Calculated properties

According to r2SCAN, La3IrAu2 (C2/m) has a La–Ir nearest-neighbor distance of 2.89 angstrom and a La–Au nearest-neighbor distance of 3.06 angstrom.
At the r2SCAN + spin-orbit coupling level, InGeF3 (P21) shows a valence-band spin-splitting energy of 0.00 meV and a spin splitting of the conduction band of 0.00 meV.
According to r2SCAN, Mg4Zn3 (P6/mmm) has a spectral reflectance R(λ) at 450 nm of 83 %, a spectral reflectance R(λ) at 550 nm of 86 %, a spectral reflectance R(λ) at 633 nm of 84 % and a spectral reflectance R(λ) at 650 nm of 83 %.
According to r2SCAN, Gd2HgO4 (C2/m) has an effective hole mass along a direction 8° from the a axis of 3.7 m0, a hole effective mass along b of 5.7 m0 and a hole effective mass at 8° from the c* axis of 11 m0.
At the r2SCAN+rVV10 shifted to the HSE06 gap level, C5H6O3 (P212121) shows a refractive index in the long-wavelength limit of 1.60, a high-frequency dielectric constant of 2.57, a refractive index n (λ = 589 nm) of 1.62, a long-wavelength Δn of 0.140, a 589 nm birefringence of 0.148 and a νd of 61.
At the r2SCAN + spin-orbit coupling level, C8H3BrS3 (P21/c) shows a valence-band spin-splitting energy of 0.00 meV, a spin-splitting parameter α of the valence band of 0.00 eV Å, a spin splitting of the conduction band of 0.00 meV and a k-linear conduction-band spin-splitting coefficient of 0.00 eV Å.
At the r2SCAN level, Ca3Ni6As5 (Pmmn) shows a formation energy per atom of -0.72 eV/atom.
At the r2SCAN level, CsCu4S3 (P4/mmm) shows an interband part of Im ε(ω) at a photon energy of 0.5 eV of 1.4, an interband part of Im ε(ω) at a photon energy of 0.75 eV of 2.2, an interband part of Im ε(ω) at a photon energy of 1 eV of 3.2, an interband part of Im ε(ω) at a photon energy of 1.25 eV of 3.6, an interband part of Im ε(ω) at a photon energy of 1.5 eV of 5.2 and an interband part of Im ε(ω) at a photon energy of 2 eV of 0.62.
At the r2SCAN+U level, Li5Mn3Fe2O10 (P-1) shows a volume per atom of 9.1 Å³/atom.
At the r2SCAN shifted to the HSE06 gap + spin-orbit coupling level, Ba2PbUS6 (C2/m) shows a refractive index in the long-wavelength limit of 2.73, a high-frequency dielectric constant of 7.47, a refractive index n (λ = 589 nm) of 3.40, a long-wavelength Δn of 0.052, a 589 nm birefringence of 0.109 and a direct absorption onset at α = 1 μm⁻¹ of 1.66 eV.
According to HSE06, Cs2NaNbBr6 (Fm-3m) has a theoretical Eg^dir of 1.74 eV.
At the r2SCAN level, Y2Pd2Sn (Cmmm) shows an average Bader charge of Y of 1.69 e, an average Bader charge of Pd of -1.20 e and an average Bader charge of Sn of -0.98 e.
At the r2SCAN+U level, FePaV2O8 (Cm) shows an energy above the convex hull of 178 meV/atom, a calculated density of 5.17 g/cm^3 and a SOC-corrected formation energy of -2.571 eV/atom.
At the r2SCAN level, Pt3Zn7 (C2/m) shows an interband part of Im ε(ω) at a photon energy of 3 eV of 10 and an interband part of Im ε(ω) at a photon energy of 5 eV of 7.7.
At the r2SCAN level, Nb3W (Fm-3m) shows a spectral reflectance R(λ) at 450 nm of 55 %, a spectral reflectance R(λ) at 550 nm of 56 %, a spectral reflectance R(λ) at 633 nm of 57 % and a spectral reflectance R(λ) at 650 nm of 58 %.
According to r2SCAN, Sr2Pd3AuSb4 (P-4m2) has a real dielectric function ε1(633 nm) of -4.2 and an imaginary part of the dielectric function at 633 nm of 7.9.
At the r2SCAN+rVV10 level, C10H9ClN2O (P-1) shows a C24 of -0.3 GPa, a C25 of 0.6 GPa, a C26 of -1.5 GPa, a C34 of 6.4 GPa, a C35 of -1.1 GPa and a C36 of 0.0 GPa.
At the r2SCAN level, SmNiGa4 (Cmcm) shows a CIE 1976 lightness of 81, an a* (CIELAB colour) of 1, a CIELAB b* of 0.00 and a chroma C* of 1.
According to r2SCAN, NiSc2N2 (I4/mmm) has a spectral reflectance R(λ) at 450 nm of 24 %, a spectral reflectance R(λ) at 550 nm of 28 %, a spectral reflectance R(λ) at 633 nm of 28 % and a spectral reflectance R(λ) at 650 nm of 29 %.
At the r2SCAN level, BaMg2PtGa (I4mm) shows a Mg quadrupolar coupling constant CQ (absolute value) of 4.49 MHz, a highest Mg NQR frequency of 1.33 MHz, a gallium electric field gradient (Vzz) of -4.08 ×10²¹ V/m², a Ga-site field-gradient asymmetry parameter of 0.00, a Ga quadrupolar coupling constant CQ (absolute value) of 16.9 MHz and a highest Ga NQR frequency of 8.44 MHz.
According to r2SCAN, NiRuTe4 (P21/c) has a Ru quadrupolar coupling constant CQ (absolute value) of 52.1 MHz and a highest Ru NQR frequency of 15.5 MHz.
According to r2SCAN+rVV10, PaTl3Po4 (Cmmm) has an energy above the convex hull of 22 meV/atom, a cohesive energy of the solid of 3.38 eV/atom, a calculated density of 9.22 g/cm^3 and a SOC-corrected formation energy of -0.343 eV/atom.
At the r2SCAN+rVV10 level, Hg2UCl5 (I4/mmm) shows a spectral width of the hyperbolic regime of 2.41 eV and a mean interband ε″ (800–2500 nm) of 0.21.
According to r2SCAN, Th6Cd7 (Pbam) has an ωp of 1.89 eV, a Fermi-surface rms average of vF of 2.29 ×10⁵ m/s, an interconnect figure of merit ρλ of 34.0 ×10⁻¹⁶ Ω m², a min. plasma freq. of 1.69 eV, a maximum plasma frequency of 2.20 eV and a ρλ along the most favorable axis of 25.7 ×10⁻¹⁶ Ω m².